First-principles data

InAl₃Pt₄Ta₄ (P-43m) by TASK → m_e* 0.22 mₑ
Zn3As2O6 (P21/c) by HSE06 hybrid DFT (remark: doubtful) → m_e* 2.01 mₑ
BaSr3Ca4Sn4 (Pm) by r2SCAN meta-GGA → m_e* 0.24 mₑ
ZrTeHI (R3m) by r2SCAN+D3(BJ) → m_e* 0.66 mₑ
SnTiSrBaO₆ (F-43m) by r2SCAN meta-GGA (remark: doubtful) → m_e* 3.24 mₑ
PdCs₂H₂ (Pnnm) by HSE06 hybrid DFT → m_e* 0.86 mₑ
AuLaO (R-3m) by vdW-DF2 → m_e* 0.68 mₑ
Pb₃GeSe₄ (Pm) by r2SCAN+rVV10 (remark: doubtful) → m_e* 0.50 mₑ
Ga₃AlMg₂S₄Se₄ (P1) by r2SCAN meta-GGA → m_e* 0.26 mₑ
Sn₂Zn₄SiGeN₈ (Pm) by DFT (PBEsol) → m_e* 0.15 mₑ
PbCa₃Ge₂O₈ (C2) by r2SCAN meta-GGA (remark: doubtful) → m_e* 1.74 mₑ
ZrBrCl (R3m) by BEEF-vdW → m_e* 0.79 mₑ
GaIn₂P₂Sb (I-4m2) by r2SCAN meta-GGA → m_e* 0.05 mₑ
Ga₂Zn₂N₂SO (Pm) by PBEsol+D3(BJ) (remark: doubtful: the gap is so narrow that the bands may be inverted) → m_e* 0.12 mₑ
AgSrO₂ (C2/m) by DFT-LDA → m_e* 0.34 mₑ
GaCl (C2/m), sheet, 4 layers by DFT-LDA → m_e* 0.49 mₑ
Li2BaCaP2 (P-3m1) by DFT (PBEsol) → m_e* 0.45 mₑ
CaSr₃Ba₄Te₈ (R-3m) by r2SCAN+rVV10 → m_e* 0.37 mₑ
CdPb₅Se₆ (C2/m) by r2SCAN meta-GGA (remark: doubtful) → m_e* 0.20 mₑ
MoSSe (R3m), sheet, 2 layers by optB88-vdW → m_e* 0.53 mₑ
Pt₂TiHfSe₈ (C2) by TASK → m_e* 0.48 mₑ
Pb₄Ir₃CoNb₄ (P-43m) by r2SCAN meta-GGA → m_e* 0.28 mₑ
Sr₂TeSe₅ (Cmm2) by AM05 → m_e* 0.38 mₑ
Cu₃LiCl₄ (I-42m) by r2SCAN meta-GGA → m_e* 0.35 mₑ
Zn₂Cd₃Se₂Te₃ (Imm2) by r2SCAN+rVV10 → m_e* 0.10 mₑ
Ga₈Se₃S₅ (Cm) by r2SCAN+D3(BJ) (remark: doubtful) → m_e* 0.45 mₑ
Sc₄GeO₈ (C2/m) by r2SCAN+D3(BJ)-ATM (remark: doubtful) → m_e* 0.98 mₑ
InAgMgS₃ (Cm) by r2SCAN meta-GGA → m_e* 0.21 mₑ
Cu₂C₂N₂SeS (Pm) by DFT (PBEsol) (remark: doubtful) → m_e* 1.71 mₑ
Ga₂InBNP₃ (P1) by TPSS → m_e* 0.25 mₑ
Fr5Br4I (Immm) by HSEsol → m_e* 0.34 mₑ
MgZnSe2 (Cmmm) by MGGAC → m_e* 0.23 mₑ